{"formula": "(001)-oriented NbSc4P5 surface", "sg": "I4/mmm", "xc": "DFT (r2SCAN)", "surface energy [J/m2]": 0.79}
{"formula": "Re2MoB", "sg": "Cmcm", "xc": "DFT (PBEsol)", "volume [Å³/atom]": 12.4}
{"formula": "Bi3Se4", "sg": "R-3m", "xc": "r²SCAN+rVV10", "plasma frequency along a [eV]": 3.57, "plasma frequency along b [eV]": 3.57, "plasma frequency along c [eV]": 1.83, "highest plasma frequency of any direction [eV]": 3.57}
{"formula": "LiNbO3-type zinc tin trioxide", "sg": "R3c", "case": "temperature: 300, bands: hse06, carriers: electrons, doping: 19", "xc": "derived from HSE06 and from r²SCAN's bands fitted to HSE06's (with spin-orbit coupling)", "calculated band gap with spin-orbit coupling [eV]": 3.19, "experiment": "band gap 3.4 eV"}
{"formula": "PbZrO3", "sg": "Imma", "xc": "DFT (r2SCAN)", "shear modulus [GPa]": 76, "Young's modulus [GPa]": 197}
{"formula": "ZrSrTeO6", "sg": "P312", "xc": "hybrid DFT (HSE06)", "formation energy [eV/atom]": -2.40}
{"formula": "SnWTaHf", "sg": "Cmcm", "xc": "DFT (PBEsol)", "net magnetic moment [μB/atom]": 0.00}
{"formula": "TlSe-type TlInS2", "sg": "I4/mcm", "xc": "r²SCAN+rVV10", "formation energy [eV/atom]": -0.68}